Calculated properties

At the r²SCAN level, a Ca atom occupying a Ga lattice site in GaP shows a Bader charge on Ca for defect charge state q = 0 of 1.40 e and a Bader charge on Ca for defect charge state q = -1 of 1.37 e.